According to PET-OMat-S (machine-learned potential), Cd3GeN (Pm-3m, No. 221) has a lowest optical phonon frequency at Γ (imaginary shown as negative) of -37.40 cm⁻¹. According to HISS, TaNbRu (I4mm, No. 107) has a lowest optical phonon frequency at Γ (imaginary shown as negative) of 155.9 cm⁻¹. According to GGA-PBEsol, Sn3ZnO4 (Pm, No. 6) has a lowest optical phonon frequency at Γ (imaginary shown as negative) of 26.80 cm⁻¹. According to rVV10, Ga2Al2Te3O3 (Cm, No. 8) has a lowest optical phonon frequency at Γ (imaginary shown as negative) of -66.92 cm⁻¹. According to PET-OMAD-S (machine-learned potential), hcp elemental silver has a lowest optical phonon frequency at Γ (imaginary shown as negative) of 76.78 cm⁻¹. At the GGA-PBEsol level, Cs2RhClBr5 (I4mm) shows a lowest optical phonon frequency at Γ (imaginary shown as negative) of 43.52 cm⁻¹. According to GGA-PBEsol, In3AlAs2Sb2 (P3m1) (at 4 GPa) has a lowest optical phonon frequency at Γ (imaginary shown as negative) of 16.04 cm⁻¹. At the DFT-LDA level, CdI2-type SiS2 (P-3m1) shows a lowest optical phonon frequency at Γ (imaginary shown as negative) of 235.9 cm⁻¹. At the PET-OMat-S (machine-learned potential) level, CuGa3Sb2Se2 (P-4m2, No. 115) (at the lattice parameters of CuGa3As2Se2) shows a lowest optical phonon frequency at Γ (imaginary shown as negative) of 18.93 cm⁻¹. According to CHGNet 0.3.0 (machine-learned potential), Sr6AsN (C2/m) (-1% uniaxial strain along [100]) has a lowest optical phonon frequency at Γ (imaginary shown as negative) of 35.26 cm⁻¹. According to r2SCAN meta-GGA, In2Ga3N3As2 (R3m, No. 160) has a lowest optical phonon frequency at Γ (imaginary shown as negative) of 34.34 cm⁻¹. According to HSE06 hybrid DFT, ZrCu4Sn (F-43m, No. 216) has a lowest optical phonon frequency at Γ (imaginary shown as negative) of 76.35 cm⁻¹.